Computed values

We ran r²SCAN on Cd_{Ga} (site 1 of 4) in In4Ga4SSe7 (Cm, monoclinic) (1 of 8 replaced) and found that its theoretical widest gap in the density of states around E_F is 0.773 eV and its theoretical energy gap between occupied and unoccupied states is 0.000 eV.

When Sb_{Ta} (site 4 of 4) in a sheet of Ta4WSe10 (1 of 8 replaced) is calculated with HSE, the WF is 5.48 eV.

When In_{Si} in SiS2 (P2_1/c, monoclinic) (with 6.25% indium) is calculated with MS0, the net μ_spin per cell is 0.998 Bohr magnetons and the maximum atom-resolved spin moment is 0.216 Bohr magnetons.

When BaMgAg2In (I-4m2) is calculated with GGA-PBEsol, the lowest zone-center optical phonon frequency (negative if imaginary) is 71.41 cm-1.